First-principles data

At the GGA-PBEsol level, a neutral N interstitial in Cu (Fm-3m) (27-atom cell, from the pure elements) shows a formation energy of 1.89 eV.
At the rev-vdW-DF2 level, a (110) slab of MoReS2Te2 (Imm2) (slab thickness = 5.1 Å) shows a WF of 4.75 eV.